DFT results

4H-SiC(0001):OH, one OH group per outermost Si, reaction O-H* + ZnEt2 → O-ZnEt* + C2H6 (first ligand exchange), slab area 0.98 nm² per cell
functional: HSE06-D3(BJ)//r2SCAN+rVV10
remark: on the hexagonally stacked one of this polytype's two terraces
calculated initial band gap E$_g$ of the thin slab with its surface states: 3.39 eV
E$_{HOMO}$ (slab, vs. vacuum, before reaction): -6.33 eV
vacuum-aligned lowest empty level of the slab before the surface reaction: -2.94 eV
calculated energy gap of the thin slab including surface states at the reaction's saddle point: 3.07 eV
calculated thin-slab band gap including surface states after the reaction and removal of any gaseous product: 3.38 eV
highest occupied orbital energy E$_{HOMO}$ of the reacted slab (vacuum level at zero, any gaseous product desorbed): -6.54 eV

reaction Al(C2H5)(Cp)* → Al(C2H5)* + (Cp)* on Al-terminated Ni2Al3(10-11)
functional: RPBE//rev-vdW-DF2
remark: an adsorbate's ring lies on the surface, and has nearly left its metal; the saddle has no imaginary mode on a rigid slab; the top lies below the separated reactants or products
E$_a$ from the adsorbed reactant: -0.03 eV

SiO$_2$/4H-SiC(11$\bar{2}$0) interface, O vacancy with added H (charge -1; 0.8 Å into the amorphous SiO2 from the interface; nearest its centre are O at 1.2 Å, Si at 1.3 Å and H at 1.3 Å) in a stack
functional: PBEsol on HSE06 geometries
remark: atoms' shifts narrowly missed their lab check; one small model of the interface; its carriers may lie in a trap of the stack's own; the passivant doesn't stay bonded at the defect
initial-state C 1s binding energy shift due to the defect, for a single atom 2.8 Å from the defect centre: -0.46 eV
initial-state Si 2p binding energy shift due to the defect, for a single atom 3.0 Å from the defect centre: -0.71 eV
initial-state C 1s binding energy shift due to the defect, for a single atom 3.1 Å from the defect centre: -0.58 eV
initial-state Si 2p binding energy shift due to the defect, for a single atom 3.2 Å from the defect centre: -0.91 eV
initial-state C 1s binding energy shift due to the defect, for a single atom 3.3 Å from the defect centre: -0.18 eV
initial-state O 1s binding energy shift due to the defect, for a single atom 3.8 Å from the defect centre: -0.25 eV

bare TiN (100) substrate, Cl atom (bonded to Ti of the surface; one of 2 alike) of reacted WCl6 (split into Cl4W (on N and Ti) and 2 × Cl (on Ti)), surface coverage 0.86 nm⁻²
functional: r2SCAN on r2SCAN+rVV10 geometries
remark: other products may be lower
initial-state Bader charge of Cl (no core hole): -0.64 e
Bader charge on Cl in the core-hole state, including the charge of the hole: 0.01 e
number of electrons gained by the adsorbate on core-hole formation from Bader analysis, which overestimates the charge transfer: 0.54
spread of the Cl 2p3/2 initial-state shifts across like atoms (highest minus lowest): 0.05 eV

alpha-quartz silica, $\mathrm{Bi_{Si}}$, charge 0, spin 1/2, about C1 symmetry, nucleus: O with 1 Si at 1.62 Å and 1 Bi at 2.07 Å, 3.94 Å from the atom with the most spin
functional: HSE
p-orbital spin population in the atom's PAW sphere: 0.218 electrons

clean (110) surface of GaAs, reaction NH3 → NH2* + H* (dissociative adsorption), periodic surface cell, 1.35 nm²
functional: ωB97M-V//r2SCAN+rVV10
remark: r2SCAN+rVV10 missed its lab check on barriers
activation energy with respect to the adsorbed reactant: 2.25 eV
apparent activation energy (TS relative to the separated reactants): 0.92 eV
reverse activation barrier E$_a$(rev): 0.73 eV

amorphous In-Ga-Zn-O (In:Ga:Zn = 1:4:1), O atom (bonded to 3 Ga and 1 Zn; 3.92 Å from the defect) at an O vacancy holding one H (charge -1; as H on metal; the missing O was bonded to 3 Ga and 1 Zn; nearest metals Ga at 1.5 Å, Ga at 1.8 Å, Zn at 2.2 Å, Ga at 2.4 Å and Zn at 3.4 Å)
functional: HSE06 on r2SCAN geometries
remark: such values missed their lab check; a learned potential made the glass; it may ionize in a larger cell; metals trap two of the electrons, and in HSE06 such forms are almost never as stable as charge +1
nuclear quadrupole coupling constant C_Q of ¹⁷O: -3.53 MHz

nitrided SiO$_2$ on Si$_{0.75}$Ge$_{0.25}$(110) coherently strained to Si, Si atom (bonded to 3 O at 1.60 to 1.61 Å and 1 N at 1.73 Å; bonded to the added O; 0.8 Å into the amorphous SiO2 from the interface) at an N dangling bond (backed by two Si) with O in place of the N (charge 0; 0.1 Å into the amorphous SiO2 from the interface) in a stack
functional: r2SCAN ΔSCF on HSE06 geometries
remark: atoms' shifts narrowly missed their lab check; one small model of the interface; the frozen core made Si's shifts 12% too large in test molecules; includes this model's interface dipole
Si 2p core-level shift relative to the mean binding energy inside defect-free Si$_{0.75}$Ge$_{0.25}$: 2.91 eV

diamond cubic silicon, nearest-neighbor $\mathrm{Bi_{Si}}$–$\mathrm{Au_{Si}}$ pair, spin magnetic moments of 0 and 1 μB in charge states 0 and -1, respectively
functional: r²SCAN
remark: the spin is unsure; such barriers missed their lab check, and real ones can be far lower
electron capture barrier E$_b$ (classical, CCD, initial charge state q = 0): 0.08 eV
Marcus-theory energy barrier to electron capture, initial charge 0: 0.08 eV
Marcus-theory energy barrier to hole capture, initial charge -1: 0.60 eV

bare GaN (10$\bar{1}$0) substrate, O atom (in O4Ru; bonded to Ru, and to Ga of the surface) of reacted RuO4 (split into O3Ru (on Ga and N) and O (on Ga)), surface coverage 1.01 nm⁻²
functional: r2SCAN+rVV10
remark: other products may be lower
internuclear distance of the oxygen-ruthenium bond: 1.80 angstrom
O–Ga bond length to the surface: 1.98 angstrom
height above the topmost non-hydrogen atom of the adsorbate-free surface: 1.6 angstrom

gas-phase formation of SiH2ISCH3 and HI from SiH2I2 and CH3SH by protonolysis
functional: ωB97X-D3(BJ)
new Si–S bond length in the first product: 2.10 angstrom
MBO(Si–S) for the new bond in the first product: 1.20
Hirshfeld partial charge on the Si atom of the first product: 0.26 e
length of the newly formed H–I bond in the second product: 1.61 angstrom
Mayer bond order between the newly bonded H and I atoms in the second product: 0.99

BF$_3$* dissociation to BF$_2$* + F* at the (111) surface of platinum
functional: RPBE//rev-vdW-DF2
remark: not checked against measurements
Δ$_r$E for separately adsorbed species: 1.49 eV

monoclinic ZrO2 [P21/c], F on O's site next to F on O's site, charge +1, spin 1/2, on the O site with 3 Zr at a mean 2.09 Å and the O site with 3 Zr at a mean 2.09 Å, about C1 symmetry, nucleus: Zr with 7 O at 2.05 to 2.25 Å, 3.34 Å from the atom with the most spin
functional: HSE
spin density integrated over the atom's Voronoi cell: 0.030 electrons
PAW-sphere s spin population of the atom: 0.004 electrons
integrated d spin density inside the atomic PAW sphere: 0.023 electrons

HN(CH$_3$)$_2$* dissociation to CH$_3$NHCH$_2$* + H* on the CoSi$_2$(110) surface exposing both Co and Si
functional: rev-vdW-DF2
remark: this method missed its lab check
E$_a$ from the adsorbed reactant: 0.97 eV
transition-state level on the energy profile, with the gas-phase reactant as zero: -0.28 eV

monoclinic HfO2 [P21/c], W on Hf's site next to a vacancy of Hf, net spin 1 μB at charge +1 and 0 μB at charge 0, in a metastable form at charge 0
functional: r²SCAN
remark: one charge is never the lowest (negative U); such values missed their lab check
1D effective phonon energy ħΩ, charge +1, +1/0 CCD: 22 meV
reorganization energy in charge state 0, from the optimized geometry of charge state +1: 1.45 eV
Huang–Rhys factor on the q = 0 potential energy surface, starting from the q = +1 structure: 49
1D effective phonon energy ħΩ, charge 0, +1/0 CCD: 26 meV
emission linewidth at 0 K for electron capture by the +1 charge state: 0.50 eV

amorphous InGaZnO$_4$ slab bearing 6.9 OH per square nanometer of surface, band of the antisymmetric Ga-O stretch of OH bonded to Ga and W (mixed with the skeletal bend at W bonded to four F and three O; symmetric W-O stretch of OH bonded to Ga and W; one mode per cell) at the reacting site after the step O-WF5* + H2O → O-WF4(OH)* + HF (earlier: WF6 binds at O-H and loses F as HF), supercell cross-section 1.2 nm²
functional: GGA-PBEsol
remark: such values missed their lab check in r2SCAN+rVV10; one small patch, and a learned potential made the glass; the product may have lower forms
harmonic frequency: 474 cm⁻¹

polar orthorhombic (Pca21) Hf0.75Zr0.25O2 with Ti on 3.12% of the cation sites, stress-free, one quasi-random Hf23Zr8TiO64 cell, lowest unconstrained path found for polarization reversal in 32 formula units
functional: LDA
remark: not checked against measurements
activation barrier for ferroelectric switching: 55.5 meV per formula unit

reaction RhCp(CO)2* → Rh(cyclo[CCHCHCHCH])(CO)2* + H* on Rh(111) precovered with 5.7 CO per nm², cell cross-section 1.57 nm^2
functional: optB88-vdW//rev-vdW-DF2
remark: the same calculation in rev-vdW-DF2 missed its lab check on clean surfaces' barriers; a ligand is bound by another atom than usual; an adsorbate's ring lies on the surface, and has nearly left its metal; the barrier may be too high, as the path starts above the reactants' lowest state
reverse reaction barrier with respect to separately adsorbed products: 1.35 eV

bare alpha-Al$_2$O$_3$ (1$\bar{1}$02), C atom (bonded to 3 H and Si; one of 3 alike) of intact adsorbed SiMe3Cl, surface coverage 0.82 nm⁻²
functional: r2SCAN on r2SCAN+rVV10 geometries
remark: at best metastable, as a reacted form is lower
initial-state Bader charge of C (no core hole): -0.70 e
Bader charge on C in the core-hole state, including the charge of the hole: -1.39 e
number of electrons gained by the adsorbate on core-hole formation from Bader analysis, which overestimates the charge transfer: 0.08
spread of the C 1s initial-state shifts across like atoms (highest minus lowest): 0.15 eV

hydroxylated hexagonal La$_2$O$_3$(0001) surface with 10.0 OH/nm², band of the bend of OH bonded to three La (the highest in wavenumber of 3 such; one mode per cell) at the reacting site after the step O-HfCl3* + H2O → O-HfCl2(OH)* + HCl (earlier: HfCl4 binds at O-H and loses Cl as HCl), supercell cross-section 1.2 nm²
functional: rev-vdW-DF2
remark: such values missed their lab check in r2SCAN+rVV10; one of several forms of this termination; the product may have lower forms
harmonic frequency: 706 cm⁻¹

amorphous Ga-Zn-O with Ga:Zn = 2:1, O atom (bonded to 3 Ga; 2.83 Å from the defect) at interstitial H (charge +1; as a hydroxyl; nearest metals Ga at 2.4 Å, Zn at 2.4 Å, Ga at 2.6 Å, Ga at 3.1 Å and Ga at 3.3 Å)
functional: LAK on r2SCAN geometries
remark: such values missed their lab check; a learned potential made the glass
nuclear quadrupole coupling constant C_Q of ¹⁷O: 5.39 MHz

beta-gallium oxide, $\mathrm{Ca_{Ga}}$, Wyckoff position 4i, 6-fold coordinated by O at 2.00 Å on average, Δμ$_i$ = 0 for all elements (elemental references)
functional: HSE
remark: not checked against measurements
defect formation energy at the valence band maximum (q = +1): 0.14 eV

a free-standing (101) film of 6 cation layers cut from tetragonal (P42/nmc) ZrO2, indexed on a 3.6 × 3.6 × 5.2 Å cell, bare, doped with 1 Nb for Zr and 1 N for O per 45 Å² cell, dopants in the middle layers
functional: r2SCAN on r2SCAN+rVV10 geometries
remark: not checked against measurements
E$_{sol}$(Nb), monoclinic NbON consumed, monoclinic ZrO$_2$ released: 0.547 eV per Nb
magnitude of the doping-induced change in the vacuum-level step: 0.07 eV

amorphous In-Ga-Zn-O (In:Ga:Zn = 3:1:1), O atom (bonded to 3 In at 2.07 to 2.10 Å), no defects, quench #5
functional: LAK on r2SCAN geometries
remark: such values missed their lab check; a learned potential made the glass
nuclear quadrupole coupling constant C_Q of ¹⁷O: 3.54 MHz